Computed values

crystal	space group	case	theory	remark	result
amorphous In-Ga-Zn oxide (In:Ga:Zn = 3:1:2)	-	O atom (neighbours Zn at 1.97 Å (which has 4 O), Zn at 2.02 Å (4 O), In at 2.08 Å (5 O), Zn at 2.10 Å (5 O); 2.47 Å from the defect) at an O vacancy (charge +2; the missing O was bonded to 2 In and 2 Zn; nearest metals Zn at 2.1 Å, In at 2.4 Å, In at 2.5 Å, Zn at 2.5 Å and In at 3.2 Å)	r2SCAN with half a core hole	such values missed their lab check; a learned potential made the glass	O K-edge XAS onset shift vs. the same atom in the defect-free structure 0.16 eV; shift of the intensity-weighted mean energy of the O K-edge absorption vs. the same atom with the defect absent -0.05 eV
gaseous CoFCl	-	name: chlorofluorocobalt	PBE0-D3(BJ)//ωB97X-D3(BJ)	not checked against measurements	VIE 10.77 eV; adiabatic ionisation energy 10.59 eV; EA_vert 2.14 eV; EA (adiabatic) 2.17 eV; anion vertical electron detachment energy (VEDE) 2.27 eV
Si dangling bond (backed by three N) near the interface of SiO2 on Si3N4 (model 2)	-	d_int = 2.4 Å (in a-Si3N4, from interface #2)	hybrid DFT (HSE06)	one site in one model; this method missed its lab check	Fermi level above the amorphous Si3N4 VBM at which charge states +1 and 0 have equal formation energy 1.12 eV; Fermi level above the amorphous Si3N4 VBM at which charge states 0 and -1 have equal formation energy 2.55 eV
the gas-phase reaction Hf(N(CH3)2)3Cp + cyclo[OSiH2OSiH2] → Hf(OSiH2OSiH2N(CH3)2)(N(CH3)2)2Cp	-	second reactant: a molecular model of a siloxane ring of two Si; surface modeled: silica	PBE0-D3(BJ)//ωB97X-D3(BJ)	not checked against measurements	298 K reaction enthalpy -198.0 kJ/mol
SOCl2/Mo(110), clean surface	-	coverage 0.89 per nm², reacted: split into S (on Mo), O (on Mo) and 2 × Cl (on Mo), 1 S-O and 2 S-Cl bonds opened	vdW-DF2	-	length of the shortest adsorbate-to-surface O-Mo bond 2.06 angstrom
amorphous In-Ga-Zn-O (In:Ga:Zn = 1:3:6)	-	Ga atom (bonded to 5 O; to 4 O without the defect; 2.49 Å from the defect) at interstitial H (charge -1; as a hydroxyl; nearest metals Zn at 2.5 Å, Ga at 2.5 Å, In at 2.6 Å, Zn at 2.6 Å and Zn at 2.9 Å)	HSE06 on r2SCAN geometries	such values missed their lab check; a learned potential made the glass; metals trap two of the electrons, and in HSE06 such forms are almost never as stable as charge +1; includes a lasting rearrangement of the glass	gallium-71 quadrupolar coupling C_Q 6.5 MHz
gaseous RuOF4⁻	-	doublet, anion of: tetrafluorooxoruthenium	ωB97X-D3(BJ)	a ground state's spin is unsure	Ru–O distance 1.638 angstrom; shortest center-to-ligand Ru-F distance 1.854 angstrom; max. central atom-ligand distance d(Ru-F) 1.945 angstrom; smallest F–Ru–F bond angle 87 degrees; maximum F-Ru-F angle 169 degrees; smallest fluorine–ruthenium–oxygen angle 96 degrees
α-quartz SiO2	P3_221, trigonal	nearest-neighbor B(Si)–H(i) pair, spin state with total moment 1 μB for defect charge -1 and 0 μB for defect charge -2	HISS	one charge is never the lowest (negative U); it has rearranged away from the named sites; the pair isn't bound at some charges; this method missed its lab check	E(2-/1-) - E_VBM 6.33 eV; E_CBM - E(2-/1-) 2.65 eV
wurtzite AlN alloyed with Y at 33.3% of the cation sites	-	(0001) film, +3% biaxial strain, one Al32Y16N48 SQS	r2SCAN+rVV10	-	density 3.976 g/cc; effective polar phonon wavenumber perpendicular to c 499 cm⁻¹; effective polar optical phonon frequency parallel to the c axis 415 cm⁻¹
amorphous InGaZnO4 quenched at 3 K/ps	-	O atom (bonded to 2 In, 1 Ga and 1 Zn; to 2 In and 1 Ga without the defect; 3.02 Å from the defect) at interstitial H (charge -1; as a hydroxyl; nearest metals Zn at 2.4 Å, Ga at 2.5 Å, In at 2.6 Å, In at 2.7 Å and Zn at 3.0 Å)	HSE06 on r2SCAN geometries	such values missed their lab check; a learned potential made the glass; it may ionize in a larger cell; metals trap two of the electrons, and in HSE06 such forms are almost never as stable as charge +1; includes a lasting rearrangement of the glass; the sign means little, as η is near 1	C_Q(¹⁷O) -2.33 MHz
the reactant complex of the gas-phase oxygen transfer Rh(acac) + N2O → RhO(acac) + N2	-	triplet; acac: acetylacetonate	r2SCAN-D4//ωB97X-D3(BJ)	not checked against measurements; a ground state's spin is unsure	H_rel (298 K, separated reactants as zero) -102.8 kJ/mol
NaCl-type Al0.67Sc0.33N with Gd substituting 4.17% of the cations	-	relaxed lattice parameters and positions (zero stress), one Al30Sc16Gd2N48 SQS, no configurational averaging	DFT (r2SCAN)	the same calculation in r2SCAN+rVV10 missed its lab check	energy relative to the wurtzite phase 200.4 meV per formula unit
pseudomorphic osmium on palladium (100)	-	-	RPBE	the same calculation in r2SCAN+rVV10 missed its lab check on wetting; the program warned about an electronic state; the slab's magnetism may be an artefact	incremental formation energy per atom of layer 1 vs. unstrained bulk metal (negative values indicate wetting) 1.62 eV; ΔE_f (ML 2) per atom vs. unstrained bulk metal -0.32 eV; ΔE_f (ML 3) per atom vs. unstrained bulk metal 0.50 eV; excess surface energy of the monolayer-covered substrate over the bare substrate, bulk-metal reference 3.28 J/m2; cohesive energy per atom of the first monolayer on the substrate, including film–substrate bonding, vs. free atoms (positive = bound) 5.97 eV
the Σ3 (771)/(113)[1-10] asymmetric tilt grain boundary in fcc Au	-	-	DFT (r2SCAN)	-	radius of the largest interstitial hole, to the nearest nucleus 2.21 angstrom
a-Al2O3 slab with 7.2 surface OH per nm²	-	reaction [C2H5O]* + MoO2Cl2 → Cl* + [C2H5O]MoO2Cl at a full inhibitor layer of ethanol (bound by EtOH + OH* → C2H5O* + H2O; 5.4 per nm²), less one molecule per cell,, in-plane cell area 1.11 nm², pressure of the gas 10 Pa	transition-state theory on optB88-vdW//r2SCAN+rVV10	not checked against measurements; one patch of a glass that a learned potential made; the slab has a lower form; with estimated vibrations	log10 of the net rate per site in s⁻¹ at 250 °C, ignoring competing reactions 3.8; log10 of the net rate per site in s⁻¹ at 400 °C, ignoring competing reactions 2.8; log10 of the net rate per site in s⁻¹ at 550 °C, ignoring competing reactions 2.1
I on N's site in free-standing monolayer h-BN	-	-	rev-vdW-DF2	such values missed their lab check	E(1+/2+) - E_VBM -1.22 eV; vacuum-referenced (+2/+1) charge transition level -7.20 eV; E(0/1+) - E_VBM -0.41 eV; vacuum-referenced (+1/0) charge transition level -6.38 eV; E(1-/0) - E_VBM 4.30 eV; vacuum-referenced (0/-1) charge transition level -1.67 eV
reaction CH* → C* + H* on Si-terminated tetragonal MoSi2(112)	-	-	rev-vdW-DF2	the surface itself rearranges	stretched C-H bond length in the TS geometry (bond breaking) 1.83 angstrom; ν_imag of the transition state (magnitude, slab frozen) 877 cm⁻¹; net Bader charge on the adsorbate in the activated complex -2.12 e; zero-point energy correction to the forward activation energy -0.16 eV
bare monoclinic HfO2(-111)	-	reaction Hf(tfac)2* + Htfac(g) → Hf(tfac)3* + H* (on O) (tfac = trifluoroacetylacetonate) at a top Hf atom (originally bonded to 6 O), 1.31 nm² cell	rev-vdW-DF2//r2SCAN+rVV10	not checked against measurements; a state may be metastable; crowded by its periodic images; the last uptake includes an O atom's return to its site	reaction energy ΔE for taking up the ligand -0.04 eV
cluster of 2 W atoms on Cu(100)	-	lowest-lying isomer found, unreacted with the support	DFT (PBEsol)	the same calculation in r2SCAN+rVV10 missed its lab check	−E_form per atom of the adsorbed cluster, relative to isolated adatoms (positive = stable) 1.79 eV; detachment energy of one atom to an isolated adatom 3.58 eV; E_f/atom, referenced to the bulk metal 3.20 eV; E_b/n relative to isolated gas-phase atoms (positive = bound) 5.94 eV
Te–Ta pair (neutral atoms, isolated)	-	lowest state found, E(AB) − E(A) − E(B)	scalar-relativistic MP2	not checked against measurements; lacks spin-orbit coupling, which matters here	pair potential V(r) at r = 1.1 Å 190.6 eV; pair potential V(r) at r = 1.2 Å 125.4 eV; pair potential V(r) at r = 1.3 Å 82.56 eV; pair potential V(r) at r = 1.4 Å 54.85 eV; pair potential V(r) at r = 1.5 Å 35.38 eV; pair potential V(r) at r = 1.6 Å 22.17 eV
gas-phase reaction Ir(Me-amd)(chd) + NH3 → Ir(NH2)(chd) + HMe-amd	-	Me-amd: N,N'-dimethylacetamidinato, chd: 1,3-cyclohexadiene	ωB97M(2)//PBE0-D3(BJ)	not checked against measurements; the saddle lies below the separated products; the reactants first form a complex; the barrier from the reactants' complex may be much higher	apparent enthalpy barrier of the single step at 298 K, relative to infinitely separated reactants -8.3 kJ/mol
hydrogen transfer from adsorbed SiHCl to the Si-terminated HfSi(210) surface (b < c < a setting) to form adsorbed SiCl	-	-	r2SCAN+rVV10//rev-vdW-DF2	the same calculation in rev-vdW-DF2 missed its lab check	E_TS − E_IS, with the adsorbed reactant as initial state 0.59 eV
gaseous SnCl2(NMe3)	-	name: dichloro(trimethylamine)tin	ωB97X-D3(BJ)	-	ZPVE 3.437 eV
β-Si3N4	P63/m	S on N's site, on the N site with 3 Si neighbours at a mean 1.74 Å, net spin 1 μB at charge -2 and 0 μB at charge -3, in a metastable form at charge -3	hybrid DFT (HSE06)	it has rearranged away from the named sites; one charge is never the lowest (negative U)	E(3-/2-) - E_VBM 4.52 eV; E_CBM - E(3-/2-) 1.25 eV
B-Ta2O5	-	Mo(i) center	DD-RSH-CAM	-	shortest Mo–O bond length, q = +6 1.77 angstrom; shortest Mo–O bond length, q = +5 1.78 angstrom; shortest Mo–O bond length, q = +4 1.89 angstrom; shortest Mo–O bond length, q = +3 2.02 angstrom; shortest Mo–O bond length, q = +2 2.06 angstrom; shortest Mo–O bond length, q = +1 2.06 angstrom
interstitial O in amorphous In-Zn oxide (In:Zn = 1:1)	-	at a site where it rests at charge 0 as a peroxide ion, with O bonded to In at 2.16 Å, In at 2.16 Å, and O bonded to Zn at 2.01 Å, In at 2.23 Å	HISS	a learned potential made the glass; not checked against measurements, and a related check on crystals missed; one site in one model	E_CBM - E(2-/0) 0.84 eV; E(2-/0) - E_VBM 2.13 eV
ring-opening step C6(ring, ad) → C6(chain, ad) on the Si-terminated CoSi2(111) slab	-	chain-C6: a chain of bare carbon atoms, ring-C6: a ring of bare carbon atoms	optB88-vdW//rev-vdW-DF2	not checked against measurements; the surface itself rearranges	reaction energy for separately adsorbed reactants and products -1.71 eV
beta-Ga2O3	C2/m	Sn on Ga's site next to a vacancy of Ga, in its lowest form at each charge	DFT (r2SCAN)	not checked against measurements	Ω_rel at q = 0 2.4 Å3
an As vacancy near the interface of Al2O3 on cation-terminated In0.5Ga0.5As(001)	-	1.9 Å into the In0.5Ga0.5As from interface 2, the lower cation-terminated (001) face of In0.5Ga0.5As against Al2O3, at a site bonded to 2 Ga + 2 In	HISS	one site in one model; includes a wider rearrangement of the stack; the defect moves or rebonds away from this site; the same calculation in HSE06 missed its lab check	effective correlation energy U (negative for negative-U behavior), charge state +2 -0.61 eV; effective correlation energy U (negative for negative-U behavior), charge state +1 1.09 eV
(Sc, Ta):Hf0.5Zr0.5O2, antipolar orthorhombic Pbca, Sc/(all cations) = 6.25%, Ta/(all cations) = 6.25%	-	relaxed lattice parameters and positions (zero stress), one Hf14Zr14Sc2Ta2O64 SQS, no configurational averaging	r2SCAN+rVV10	not checked against measurements	shortest axis of the pseudocubic unit cell 4.998 angstrom; intermediate pseudocubic lattice constant 5.055 angstrom; longest pseudocubic lattice constant 5.226 angstrom
BH2Cl* dissociation to BH2* + Cl* at the (0001) surface of ruthenium	-	-	rev-vdW-DF2	not checked against measurements	reaction energy for separately adsorbed reactants and products -0.46 eV
Ge(100)-(2×1):F with one F per dimer atom	-	etch step (*Ge)2(*GeF)GeF + HF(g) → (*Ge)(*GeF)GeF2 + *GeH (HF breaking the Ge-Ge back bond), 1.28 nm² slab model	RPBE//r2SCAN+rVV10	not checked against measurements	adsorption energy E_ads before reaction (negative = exothermic) -0.13 eV; ΔE_rxn from isolated reactants to product 0.62 eV